First-principles data

* zincite (zinc(II) oxide), P_{O} center, spin-polarized, total moment 0 μB at charge state +5 and 1 μB at charge state +4, not the lowest-energy structure but a metastable one at charge state +5: hybrid DFT (HSE06) (remark: it has rearranged away from the named sites; the same atoms are lower as another defect; one charge is never the lowest (negative U); an unsure charge correction; from an extrapolated curve; such values missed their lab check) E_rel (q = +4, from the q = +5 geometry) 1.02 eV, electron–phonon coupling strength (Huang–Rhys factor) in charge state +4, from the geometry of charge state +5 50
* β-silicon nitride, Ge_{Si}–Hf_{Si} center, spin-polarized, total moment 1 μB at charge state -1 and 0 μB at charge state -2, not the lowest-energy structure but a metastable one at charge state -1: HISS (remark: it has rearranged away from the named sites; one charge is never the lowest (negative U); such values missed their lab check) E_rel (q = -1, from the q = -2 geometry) 1.67 eV, E_rel (q = -2, from the q = -1 geometry) 1.45 eV